Calculated properties

With transition-state theory on HSE06-D3(BJ)//r2SCAN+rVV10 (no better than guessing on published processes), we obtain for the initial uptake of BCl3 with no inhibitor on bare Si0.5Ge0.5(100), with buckled dimers (p(2×2)) versus amorphous SiO2 with 4.1 OH per nm² (precursor at 10 Pa) (remark: r2SCAN+rVV10 missed its lab check on sticking probabilities; first steps on ideal surfaces, not a film's selectivity; one patch of a glass that a learned potential made; the limits are for a further step that takes 1 s or no time; the slab has a lower form; this approach missed its lab check on selectivity; uptake on bare SiGe may be too high) a lower limit of log10 of the uptake rate on bare SiGe over that on SiO2 (400 °C) of -0.7, a lower limit of log10 of the uptake rate on bare SiGe over that on SiO2 (500 °C) of -2.1, a lower limit of log10 of the uptake rate on bare SiGe over that on SiO2 (600 °C) of -3.2, a upper limit of log10 of the uptake rate on bare SiGe over that on SiO2 (400 °C) of 0.8, a upper limit of log10 of the uptake rate on bare SiGe over that on SiO2 (500 °C) of 1.1 and a upper limit of log10 of the uptake rate on bare SiGe over that on SiO2 (600 °C) of 1.4.